Calculated properties

compound; space group; case; method; result
rhombohedral gallium tin telluride GaSnTe; R3̄m; two-dimensional (2D) nanosheet, N = 2 layers; HSE06+D3(BJ); mean density of states in a window of roughly ±0.2 eV centred on EF 0.029 states/eV per atom
hexagonal manganese germanide Mn₂Ge; P6₃/mmc; substitutional arsenic impurity at the germanium site (AsGe), 8.33% As-doped; optB86b-vdW; "mean density of states in a window of roughly ±0.4 eV centred on EF 0.996 states/eV per atom; spin polarization P close to the Fermi level -10.73 %; total magnetic moment per cell 45.99 Bohr magnetons; largest local spin magnetic moment μ_spin 2.050 Bohr magnetons"
monoclinic lutetium tungsten oxide LuWO₄; C2/c; -; PBEsol; E_f -2.73 eV/atom
trigonal magnesium niobium oxide Mg₃Nb₆O₁₁; P3̄m1; substitutional tantalum impurity at the niobium site (TaNb), 1-in-12 replacement; r2SCAN; ΔE_sub -0.02 eV